Computed values

| crystal | symmetry | system | functional | static dielectric constant ε$_0$ |
|---|---|---|---|---|
| Ba$_3$MoO$_6$ | No. 12 | +2% biaxial strain in the (010) plane, other dimensions held | PBEsol | 49.8 |
| CdLi$_2$SSe$_2$SiTe | No. 8 | +2.4% biaxial strain in the (001) plane | PBEsol | 9.6 |
| BiF$_6$Tl | No. 148 | - | PBEsol | 9.5 |
| Cd$_3$MgS$_3$Se | No. 156 | at 1 GPa | r2SCAN+D4 | 8.1 |